Within optB86b-vdW, a bilayer of GaSe-type Ga2SeTe (Se-Ga-Ga-Te from the bottom) on ZrSe2 in AbC CaaC stacking (stacking listed bottom to top, anions in uppercase, layers strained to a common in-plane lattice constant) (remark: not checked against measurements; rough, as the gap is nearly or fully closed) is found to have an electrostatic potential step (vacuum above minus below) of 488.9 mV. Within optB86b-vdW, a bilayer of H-WSeTe (Se-W-Te from the bottom) in AbA BcB stacking (site order: bottom to top, uppercase = anion) (remark: not checked against measurements) is found to have an electrostatic potential step (vacuum above minus below) of 1203.3 mV, an interlayer shear mode of rigid layers of 15.0 cm-1 and an interlayer breathing mode of rigid layers of 23.8 cm-1. Within rev-vdW-DF2, a SnSSe/HfSe2 van der Waals bilayer midway between AbC AbC and AbC BcA stacking, upper SnSSe layer with S facing HfSe2, Se facing vacuum and Sn in between (stacking listed bottom to top, anions in uppercase, layers strained to a common in-plane lattice constant) (remark: not checked against measurements) is found to have an electrostatic potential step (vacuum above minus below) of 228.5 mV.